{"formula": "ZrV2TaN4", "sg": "P2/m", "xc": "HSE06", "density of states within about 0.2 eV of the Fermi level [states/eV per atom]": 0.182, "spin polarisation near the Fermi level [%]": -31.85, "largest spin moment on one atom [μB]": 2.014}
{"formula": "AlB2N3", "sg": "P3m1", "case": "P = 1.5 GPa", "xc": "r²SCAN", "change in volume [%]": -0.504}
{"formula": "SrY2Ag2Au", "sg": "I4mm", "xc": "r²SCAN", "formation energy [eV per atom]": -0.5}
{"formula": "Mg3BN3 (magnesium boron nitride)", "sg": "P4/mmm", "case": "under biaxial strain of -3% in the (001) plane", "xc": "rVV10", "calculated smallest direct gap [eV]": 0.723}
{"formula": "RbAlSbH", "sg": "R3m", "xc": "r²SCAN", "volume [Å³ per atom]": 28}
{"formula": "Ba4SbBiO", "sg": "I4mm", "xc": "GGA-PBEsol", "volume [Å³ per atom]": 36}
{"formula": "Sc2In3Ga3N8", "sg": "P3m1", "xc": "PET-MAD-S 1.6 (machine-learned potential)", "volume [Å³ per atom]": 14}
{"formula": "AlBiSe", "sg": "P21/m", "case": "uniaxial [010] strain of -1.2%", "xc": "r2SCAN+D3(BJ)", "remark": "without LO-TO splitting", "highest zone-center phonon [cm⁻¹]": 396}